Computed values

At the PBEsol+DMFT level, the (010) facet of Sr₂Ni₂Sn₂N (strontium nickel tin nitride) (C2/m) (thickness t = 4.2 Å) shows a largest lasting moment of a d shell in the paramagnet of 0.128 μB, a largest instantaneous moment of a d shell of 1.040 μB and a mass enhancement of the quasiparticles of 1.239.
According to PBEsol, the intermetallic ScV₄Ru₅ (110) surface (P4/mmm) (thickness t = 4.2 Å) has a work function of 4.47 eV.